cubic MgYAgCu (space group F-43m) | HSE06 | electronic density of states near the Fermi level (within about 0.4 eV): 0.583 states/eV per atom
tetragonal Sc₂RuPd (space group P4/mmm), (110) face, 6.8 Å slab | HSE06 | calculated E_gap: 0.00 eV
monoclinic Cd₄SSe₃ (space group C2/m), (010) face, 5.9 Å slab | r2SCAN | electronic density of states near the Fermi level (within about 0.2 eV): 0.299 states/eV per atom
Mn₂AlO₆, (10-10)-cut slab, ca. 8 Å thick, in the ordered crystal's own setting, outermost Mn sites occupied by Zn | PBEsol+DMFT | largest screened d-shell local moment in the paramagnetic phase: 1.988 μB | max. d-shell μ_inst: 2.542 μB | quasiparticle mass enhancement: 3.349